First-principles data

Crystal & Method & Remark & Result \\
\hline
trigonal nickel ditelluride (0001) deposited on orthorhombic barium zinc oxysulfide (001) & r²SCAN+rVV10 with HSE06 band edges & this method failed a lab check: a barrier's change between two metals on one substrate & E$_{c}$ − E$_{F}$ at the interface 2.65 eV; E$_{F}$ − E$_{v}$ at the interface 0.728 eV \\
I41md NbP(101) on Fm-3m K2PtCl6(111) & r²SCAN+rVV10 with HSE06 band edges & this method failed a lab check: a barrier's change between two metals on one substrate & E$_{c}$ − E$_{F}$ at the interface 0.748 eV; E$_{F}$ − E$_{v}$ at the interface 2.18 eV \\
tetragonal dititanium nitride (111) deposited on tetragonal AlInAs$_{2}$(112) [zincblende (110)] & r²SCAN+rVV10 with HSE06 band edges & this method failed a lab check: a barrier's change between two metals on one substrate & E$_{c}$ − E$_{F}$ at the interface 0.359 eV; E$_{F}$ − E$_{v}$ at the interface 1.04 eV \\
tetragonal copper dialuminide (211) deposited on tetragonal bismuth oxyselenide (112) & r²SCAN+rVV10 with HSE06 band edges & this method failed a lab check: a barrier's change between two metals on one substrate & E$_{c}$ − E$_{F}$ at the interface -0.584 eV; E$_{F}$ − E$_{v}$ at the interface 1.53 eV \\
PtTe–1L tin disulfide interface & r²SCAN+rVV10 with HSE06 band edges & this method failed a lab check: a barrier's change between two contacts, against spectra & E$_{c}$ − E$_{F}$ at the interface 0.258 eV; E$_{F}$ − E$_{v}$ at the interface 2.21 eV \\
tetragonal molybdenum dioxide (100) deposited on rhombohedral cadmium cyanamide (01$\bar{1}$2), coincidence cell 2 & r²SCAN+rVV10 with HSE06 band edges & this method failed a lab check: a barrier's change between two metals on one substrate & E$_{c}$ − E$_{F}$ at the interface 2.94 eV; E$_{F}$ − E$_{v}$ at the interface 0.662 eV \\
cobalt(0001)/lithium chloride (001) (rock salt structure) interface & r²SCAN+rVV10 with HSE06 band edges & - & E$_{c}$ − E$_{F}$ at the interface 3.75 eV \\
orthorhombic iron carbide (010) deposited on trigonal BaMg$_{2}$As$_{2}$(0001) & r²SCAN+rVV10 with HSE06 band edges & this method failed a lab check: a barrier's change between two metals on one substrate & E$_{c}$ − E$_{F}$ at the interface 0.440 eV; E$_{F}$ − E$_{v}$ at the interface 1.13 eV \\